DFT results

| crystal | space group | system | functional | remark | ²⁹Si A-tensor principal component of least magnitude [MHz] | middle principal silicon-29 HFC value by magnitude [MHz] | ²⁹Si A-tensor eigenvalue of greatest magnitude [MHz] |
|---|---|---|---|---|---|---|---|
| diamond cubic Si | Fd-3m | substitutional Sb atom adjacent to a substitutional Zn atom (SbSi–ZnSi), charge 0, spin 1/2, about Cs symmetry, nucleus: Si with 4 Si at 2.35 to 2.36 Å, 3.79 Å from the atom with the most spin, mean of 2 alike, the higher in isotropic coupling's size of 2 such | hybrid DFT (HSE06) | probably depends on the cell's size; the isotropic part lacks core polarization | -3.30 | -3.44 | -12.0 |